DFT results

Mg4Hf3ZrCu3AgIn4 [R3m, rhombohedral]; DFT-PBEsol; formation energy referenced to the P-43m phases of Mg4Hf4Cu3AgIn4 and Mg4Zr4Cu3AgIn4 -1.21 meV per atom